Simulation summary

## ThSeS (Pnma, orthorhombic)
an independent-particle absorption spectrum (r2SCAN+rVV10, shifted to HSE06's gap) results
threshold energy hν for an absorption coefficient of 1 per micron: 2.29 eV
high-frequency dielectric constant ε∞ in the independent-particle approximation: 8.90
variation of the optical absorption onset with polarisation: 0.23 eV
computed energy of the absorption threshold above the fundamental gap: 1.13 eV